Calculated properties

PBE+D3(BJ) run on GeSiN2O in Cm, -1.5% biaxial strain in the (001) plane finished: strain energy = 5.125 meV/atom, average in-plane normal stress (+ tensile, − compressive) = -4.021 GPa
PET-OMAD-S (machine-learned potential) run on orthorhombic ordered Si0.5Ge0.25Sn0.25 in Pmm2, +3% strain along [001], no Poisson relaxation finished: strain energy = 6.185 meV/atom, applied uniaxial stress (σ > 0 for tension) = 2.761 GPa
r²SCAN+rVV10 run on cubic lanthanum pyrosilicate (La2Si2O7) in Fd-3m, uniaxial [001] strain of -2.4% finished: strain energy = 4.633 meV/atom, applied uniaxial stress (σ > 0 for tension) = -5.443 GPa
rigid-ion Morse (force field) run on rhombohedral Mg4Zn3O7 in R-3m, +2.25% strain along [0001], no Poisson relaxation finished: strain energy = 4.716 meV/atom, applied uniaxial stress (σ > 0 for tension) = 7.130 GPa
GGA-PBE run on 6H-zinc(II) sulfide, uniaxial [0001] strain of -4.5% finished: strain energy = 14.86 meV/atom, applied uniaxial stress (σ > 0 for tension) = -5.160 GPa
rigid-ion Morse (force field) run on trigonal Cu2ZnSnO4 in P-3m1, +1.5% equibiaxial strain in (0001) finished: strain energy = 4.026 meV/atom, average in-plane normal stress (+ tensile, − compressive) = 3.155 GPa
GFN1-xTB (tight binding) run on orthorhombic SnSi2Ge3 in Imm2, uniaxial [010] strain of -2% finished: strain energy = 3.026 meV/atom, applied uniaxial stress (σ > 0 for tension) = -2.004 GPa
r²SCAN run on tetragonal Tl4PbTe3 in I4/mcm, +1.5% equibiaxial strain in (001) finished: strain energy = 2.463 meV/atom, average in-plane normal stress (+ tensile, − compressive) = 0.781 GPa
rigid-ion Morse (force field) run on hexagonal Mg2ZnO3 in P-6m2, (0001)-plane biaxial strain: +1%, cell clamped out of plane finished: strain energy = 2.215 meV/atom, average in-plane normal stress (+ tensile, − compressive) = 3.091 GPa
GGA-PBE run on tetragonal ordered Hf0.5Zr0.5SiO4 in I-4m2, +3% strain along [001], no Poisson relaxation finished: strain energy = 12.31 meV/atom, applied uniaxial stress (σ > 0 for tension) = 11.81 GPa
SevenNet-l3i5 (machine-learned potential) run on tetragonal Mo2Ag2Cu in I4mm, shear strain of +2.25% between the [100] and [001] directions finished: strain energy = 2.087 meV/atom, shear stress component = 1.925 GPa
PET-OMat-S (machine-learned potential) run on rhombohedral Co3Ge2S2 in R-3m, +2.4% strain along [0001], no Poisson relaxation finished: strain energy = 4.878 meV/atom, applied uniaxial stress (σ > 0 for tension) = 4.489 GPa
GGA-PBEsol run on rutile nickel difluoride in P4_2/mnm, +3% equibiaxial strain in (001) (remark: doubtful) finished: strain energy = 6.342 meV/atom, average in-plane normal stress (+ tensile, − compressive) = 3.332 GPa
PET-OMAD-S (machine-learned potential) run on AuCuSn2 in R3, +2% biaxial strain in the (0001) plane, other dimensions held finished: strain energy = 8.900 meV/atom, average in-plane normal stress (+ tensile, − compressive) = 3.336 GPa
GGA-PBE run on tetragonal IrCuAl2 in P4/mmm, (100)-plane biaxial strain: -3%, cell clamped out of plane (remark: doubtful) finished: strain energy = 30.91 meV/atom
PET-MAD-S 1.6 (machine-learned potential) run on hexagonal Na8InHg3Pb4 in P-6m2, +1.5% equibiaxial strain in (0001) finished: strain energy = 2.455 meV/atom, average in-plane normal stress (+ tensile, − compressive) = 0.876 GPa
MACE-MPA-0 (machine-learned potential) run on GdRh3B in Pm-3m, -3.6% uniaxial strain along [001], other dimensions held finished: strain energy = 19.46 meV/atom, applied uniaxial stress (σ > 0 for tension) = -12.14 GPa
rigid-ion Morse (force field) run on orthorhombic Si2GeO6 in C222, +1% equibiaxial strain in (010) finished: strain energy = 1.674 meV/atom, average in-plane normal stress (+ tensile, − compressive) = 1.807 GPa
MACE-MPA-0 (machine-learned potential) run on W3C in Pnma, -0.8% biaxial strain in the (010) plane finished: strain energy = 2.204 meV/atom, average in-plane normal stress (+ tensile, − compressive) = -3.252 GPa
GGA-PBE run on tungsten disulphide (WS2), 2D sheet, both in-plane lattice constants changed by +0.75% finished: strain energy = 1.847 meV/atom, mean normal membrane stress (tension positive) = 1.325 N/m
GGA-PBE run on rhombohedral Mg2HfGeO6 in R3, +0.75% equibiaxial strain in (0001) finished: strain energy = 1.329 meV/atom, average in-plane normal stress (+ tensile, − compressive) = 2.775 GPa
PET-OMat-S (machine-learned potential) run on ζ′-Ag2Ga, -0.5% equibiaxial strain in (0001) finished: strain energy = 0.381 meV/atom, average in-plane normal stress (+ tensile, − compressive) = -0.710 GPa
GGA-PBEsol run on cassiterite (stannic oxide), uniaxial [001] strain of -2% finished: strain energy = 4.858 meV/atom, applied uniaxial stress (σ > 0 for tension) = -6.287 GPa
GGA-PBEsol run on trigonal AuCu5I6 in P3m1, (11-20)-plane biaxial strain: +2%, cell clamped out of plane (remark: doubtful) finished: strain energy = 6.899 meV/atom